Simulation summary

formula & system & method & remark & result \\
\hline
clean W(110) & surface W atom (bonded to 10 W, and to B of the adsorbate; level with the adsorbate-free surface's top heavy atom) beside the adsorbed product of the step BH3 → BH2* + H*, coverage = 0.88/nm2 & r²SCAN ΔSCF on r²SCAN+rVV10 geometries & its lab check passed, but had no case like this; the product may have lower forms & W 4f7/2 core-level binding energy relative to E_F (calibrated against one experimental peak) 31.22 eV; ΔE_B(W 4f7/2) relative to the substrate line -0.17 eV; initial-state contribution to the W 4f7/2 core-level shift relative to the substrate peak -0.02 eV; core-hole screening contribution to the W 4f7/2 BE shift relative to the substrate signal -0.15 eV \\
clean CoSi2(111) with the surface stacking sequence Si/Co/Si & W atom (bonded to O and 4 Cl, and to Si and Co of the surface) of intact adsorbed WOCl4, coverage = 0.91/nm2 & PBEsol ΔSCF on r²SCAN+rVV10 geometries & its lab check passed, but had no case like this; partly dissociated, with a bond stretched by over 18%; its calibration, in a metal, may not carry over; at best metastable, as a reacted form is lower; less sure for a transition metal in a compound & W 4f7/2 core-level binding energy relative to E_F (calibrated against one experimental peak) 32.30 eV \\
non-crystalline Al2O3 layer over a non-crystalline InGaZn4O7 underlayer & added W atom (bonded to 6 O at 1.77 to 2.12 Å; 2.7 Å into the amorphous InGaZn4O7 from the interface) at W on Zn's site with added H (charge +5; 1.9 Å into the amorphous InGaZn4O7 from the interface) in a stack & PBEsol ΔSCF on HSE06 geometries & atoms' shifts narrowly missed their lab check; one small model of the interface; includes a wider rearrangement of the stack; an unsure alignment & XPS binding energy of W 4f7/2 from the valence-band edge of amorphous InGaZn4O7, with single-line calibration to experiment 33.60 eV \\
(0001)-oriented α-Al2O3 with its surface hydroxylated to 15.3 bridging OH per nm² & W atom (in a molecule with no bond to the surface; bonded to 4 N) of intact adsorbed W(NtBu)2(NMe2)2, coverage = 0.73/nm2 & HSE06 ΔSCF on r²SCAN+rVV10 geometries & its lab check passed, but had no case like this; its calibration, in a metal, may not carry over; less sure for a transition metal in a compound & W 4f7/2 core ionization energy (relative to the vacuum level of the surface with no adsorbate, calibrated using one experimental peak) 37.72 eV \\